We ran r2SCAN+rVV10 with HSE06 band edges on a tetragonal Hf₂Ge (101) contact on tetragonal Ba₄Sb₂O (001) (remark: this method failed a lab check: a barrier's change between two metals on one substrate) and found that its electron barrier is 0.10 eV and its hole barrier is 0.86 eV.